Calculated properties

Calculations on Au2CuAg3In8 (P1) with DFT (r2SCAN) yield a mean distance from Cu to its 10 nearest neighbours of 2.832 Å.